Calculations on the (010) surface plane of Ag7Ga2Zn2 (Imm2, No. 44) (d_slab = 17.6 Å) with BLYP yield a N(E) within ~0.2 eV of EF of 0.287 states/eV per atom.
With DFT (PBEsol), we obtain for the (101) surface plane of HfMo4Ta5 (P4/mmm, No. 123) (d_slab = 12.6 Å) a N(E) within ~0.2 eV of EF of 0.986 states/eV per atom.
With DFT (PBEsol), we obtain for Ba2NiCu (R3m) a N(E) within ~0.2 eV of EF of 1.008 states/eV per atom, a mean Fermi speed of 2.682 10⁵ m/s, a G_Hill of 7.29 GPa, a Young's modulus (Voigt–Reuss–Hill average) of 19.34 GPa, a C11 of 45.32 GPa and a C12 of 17.38 GPa.
With HISS, we obtain for Al3PtTaTi (Amm2, No. 38) a N(E) within ~0.2 eV of EF of 0.254 states/eV per atom.
With rev-vdW-DF2, we obtain for the (001) surface plane of Nb2Ta (I4/mmm, No. 139) (d_slab = 19.7 Å) a N(E) within ~0.2 eV of EF of 1.297 states/eV per atom.
Calculations on the (100) surface plane of GeIn2Pd5 (Pbam, No. 55) (d_slab = 8.4 Å) with HSE06 hybrid DFT yield a N(E) within ~0.2 eV of EF of 0.304 states/eV per atom.
With vdW-DF3-opt2, we obtain for the (11-20) surface plane of aluminum diboride (P6/mmm, No. 191) (d_slab = 4.5 Å) a N(E) within ~0.2 eV of EF of 0.299 states/eV per atom.
With r2SCAN meta-GGA, we obtain for the (110) surface plane of GaMnNiRu (F-43m, No. 216) (d_slab = 8.3 Å) a N(E) within ~0.2 eV of EF of 0.628 states/eV per atom, a spin polarisation near the Fermi level of 26.10 % and a largest atomic spin magnetic moment of 3.958 μ_B.
With vdW-DF2, we obtain for the (001) surface plane of NiS4V2 (C2/m, No. 12) (d_slab = 10.4 Å) a N(E) within ~0.2 eV of EF of 0.849 states/eV per atom.
Calculations on the (110) surface plane of Ir2VZn (P4/mmm, No. 123) (d_slab = 5.9 Å) with HSEsol (remark: doubtful) yield a N(E) within ~0.2 eV of EF of 0.568 states/eV per atom.
Calculations on the (100) surface plane of B4Mn2Mo (Immm, No. 71) (d_slab = 7.5 Å) with HSE06 hybrid DFT yield a N(E) within ~0.2 eV of EF of 0.218 states/eV per atom, a spin polarisation near the Fermi level of 5.49 % and a largest atomic spin magnetic moment of 3.295 μ_B.
With r2SCAN meta-GGA, we obtain for the (11-20) surface plane of NiPd (P3m1, No. 156) (d_slab = 5.3 Å) a N(E) within ~0.2 eV of EF of 0.740 states/eV per atom, a spin polarisation near the Fermi level of -56.00 % and a largest atomic spin magnetic moment of 1.155 μ_B.
Calculations on ScZrSnC (P-6m2) with DFT (PBEsol) yield a N(E) within ~0.2 eV of EF of 0.338 states/eV per atom, a G_Hill of 81.74 GPa, a Young's modulus (Voigt–Reuss–Hill average) of 199.5 GPa, a C11 of 239.6 GPa, a C12 of 63.45 GPa and a C13 of 60.45 GPa.
With r2SCAN meta-GGA, we obtain for the (100) surface plane of CoFeNiPt (I-4m2, No. 119) (d_slab = 5.5 Å) a N(E) within ~0.2 eV of EF of 0.818 states/eV per atom, a spin polarisation near the Fermi level of -62.38 % and a largest atomic spin magnetic moment of 3.317 μ_B.
With r2SCAN+rVV10, we obtain for the (110) surface plane of Cu3NiPt2 (C2/m, No. 12) (d_slab = 10.1 Å) a N(E) within ~0.2 eV of EF of 0.751 states/eV per atom.
Calculations on the (101) surface plane of Mo4Sc3 (I4/mmm, No. 139) (d_slab = 9.4 Å) with DFT (PBEsol) yield a N(E) within ~0.2 eV of EF of 1.299 states/eV per atom.
Calculations on the (0001) surface plane of Au3Pd (P6_3/mmc, No. 194) (d_slab = 9.4 Å) with MS0 (remark: doubtful) yield a N(E) within ~0.2 eV of EF of 0.417 states/eV per atom.
Calculations on the (110) surface plane of AgAuSb (F-43m, No. 216) (d_slab = 18.2 Å) with r2SCAN+SOC yield a N(E) within ~0.2 eV of EF of 0.383 states/eV per atom.
Calculations on the (100) surface plane of Co4FeGe (C2/m, No. 12) (d_slab = 14.9 Å) with HISS (remark: doubtful: the cells may be in different spin or electronic states, so their differences needn't come from the stated change) yield a N(E) within ~0.2 eV of EF of 0.146 states/eV per atom, a spin polarisation near the Fermi level of 46.98 % and a largest atomic spin magnetic moment of 3.203 μ_B.
With OFR2, we obtain for the (10-10) surface plane of Rh3Sn (P6_3/mmc, No. 194) (d_slab = 14.5 Å) (remark: doubtful) a N(E) within ~0.2 eV of EF of 0.827 states/eV per atom.
With DFT-LDA, we obtain for the (11-20) surface of YHfP2 (R-3m) (3.8 Å film) (remark: doubtful) a N(E) within ~0.2 eV of EF of 0.520 states/eV per atom.
Calculations on the (11-20) surface plane of Co3RhRu2 (P3m1, No. 156) (d_slab = 6.6 Å) with DFT (PBEsol) yield a N(E) within ~0.2 eV of EF of 1.339 states/eV per atom, a spin polarisation near the Fermi level of -31.93 % and a largest atomic spin magnetic moment of 1.935 μ_B.
Calculations on the (101) surface plane of Co4RuZr5 (P4/mmm, No. 123) (d_slab = 9.3 Å) with DFT (PBEsol) yield a N(E) within ~0.2 eV of EF of 0.978 states/eV per atom, a spin polarisation near the Fermi level of -3.16 % and a largest atomic spin magnetic moment of 0.851 μ_B.
Calculations on the (100) surface plane of AlTaY (P4/nmm, No. 129) (d_slab = 4.1 Å) with HSE06 hybrid DFT yield a N(E) within ~0.2 eV of EF of 0.489 states/eV per atom.